DFT results

Crystal & Space group & System & Method & Remark & Result & experimental value \\
\hline
hexagonal Co2La & P6/mmm, No. 191 & - & HISS & doubtful: the cells may be in different spin or electronic states, so their differences needn't come from the stated change & near-Fermi-level density of states (DOS, window half-width ≈ 0.2 eV) 0.430 states/eV per atom; spin polarization P close to the Fermi level -17.20 %; largest single-site spin moment (m_max) 1.873 μB & - \\
cubic AlN & Fm-3m, No. 225 & substitutional As on the Al site (As_Al), 1 out of 27 & GGA-PBEsol & - & ΔE_sub 6.22 eV & - \\
hexagonal Co6BGe2 & P-62m, No. 189 & substitutional Zn on the Ge site (Zn_Ge), 1 out of 6 & r²SCAN & - & ΔE_sub 0.13 eV & - \\
orthorhombic AgHfSc & Pnma, No. 62 & (100) slab, t_film = 9.5 Å & r²SCAN & - & near-Fermi-level density of states (DOS, window half-width ≈ 0.2 eV) 1.075 states/eV per atom & - \\
monoclinic NiRh2YB & P2/m, No. 10 & substitutional Ga on the B site (Ga_B), 1 out of 6 & SOGGA & - & near-Fermi-level density of states (DOS, window half-width ≈ 0.4 eV) 0.193 states/eV per atom & - \\
LaNiAl4Ge2 & R-3m & - & MS0 & - & near-Fermi-level density of states (DOS, window half-width ≈ 0.2 eV) 0.207 states/eV per atom & - \\
monoclinic GaAl17Rh15Ir3 & Cm, No. 8 & - & r²SCAN & - & near-Fermi-level density of states (DOS, window half-width ≈ 0.4 eV) 0.325 states/eV per atom & - \\
Pt3SeS5 & - & Sb substituting for Pt (next to 6 S) in a sheet, 1 in 9 & GGA-PBEsol & doubtful & ionisation energy 4.58 eV & - \\
Sr4Pt3P & Pmm2 & Na substituting for Sr (next to 4 P and 3 Pt), 1 in 16 & r²SCAN & - & near-Fermi-level density of states (DOS, window half-width ≈ 0.4 eV) 0.272 states/eV per atom & - \\
Cs3CdBr5 & I4/mcm & Ga substituting for Cd, 1 in 4 & r²SCAN & - & ΔE_sub 1.41 eV & - \\
tetragonal Pd7ZrAs2 & I4/mmm, No. 139 & substitutional W on the Zr site (W_Zr), 1 out of 5 & r²SCAN & - & near-Fermi-level density of states (DOS, window half-width ≈ 0.4 eV) 0.490 states/eV per atom & - \\
hexagonal HgO & - & - & r²SCAN & doubtful: it includes the strain energy of another functional's geometry & ΔEf -0.40 eV/atom & formation enthalpy = -89.54 kJ/mol (red hexagonal) \\
monoclinic V2SrO6 & C2/c, No. 15 & - & r²SCAN & - & ΔEf -2.82 eV/atom & - \\
monoclinic Mo2WS5Te & Cm, No. 8 & ultrathin sheet, 1 layer thick & vdW-DF-cx & doubtful: it includes the strain energy of another functional's geometry & ΔEf -0.85 eV/atom & - \\
tetragonal ZnAgY4 & P4/mmm, No. 123 & (110) slab, t_film = 5.0 Å & r2SCAN+D3(BJ)-ATM & - & E_surf 1.09 J m⁻² & - \\
monoclinic ZnCd4SeTe4 & Cm, No. 8 & (010) slab, t_film = 8.9 Å & LDA & - & calculated minimum direct band gap 1.364 eV & - \\